Computed values

self-supporting (010)-cut sheet of orthorhombic HfO₂ (polar space group Pmn2_1, No. 31) made up of 6 layers of cations, top and bottom surfaces each with 1 H₂O added per 26 Å², Miller indices of the 3.4 × 5.1 × 3.8 Å cell by one-shot HSE06 on r2SCAN+rVV10 orbitals and geometries (remark: not checked against measurements; sensitive to the arrangement of H; the k-mesh can miss a band edge) → ionisation energy I (mean of top and bottom faces) 7.54 eV, E_vac − E_CBM averaged over both faces 1.50 eV, calculated band gap (counting any surface states) 6.03 eV
alpha-quartz silica, complex of a substitutional P impurity at the Si site and a substitutional P impurity at the Si site, net spin moment: 1 μB for charge +1, 0 μB for charge 0 by r2SCAN + one-dimensional multiphonon theory with HSE06 coupling (remark: one charge is never the lowest (negative U); one vibration describes it poorly; such values missed their lab check badly, and real capture can be far faster) → hole-capture cross section of the 0 charge state at 300 K, direct multiphonon process 2.3e-17 cm²